DFT results

VCuS2 (space group P63mc) was studied in HSE06, where its calculated energy band gap equals 1.31 eV.
IrPbCa2O6 (space group P21) was studied in r²SCAN, where its calculated energy band gap equals 0.42 eV.